Calculated properties

crystal & space group & theory & result \\
\hline
In4AsP3 & Cm & GFN1-xTB (tight binding) & shear modulus (VRH average) 22.78 GPa; modulus of elasticity (Hill average) 61.05 GPa; maximum zone-centre vibrational frequency of the computational cell 335.1 1/cm; alloy formation enthalpy from the P63mc parent compounds InP and InAs -16.82 meV atom⁻¹; Poisson's ratio from the Hill-averaged bulk and shear moduli 0.340; Vickers hardness (empirical model) 3.440 GPa \\
Cs2KBr3 & P-3m1 & r2SCAN & heat of formation -2.1 eV/atom \\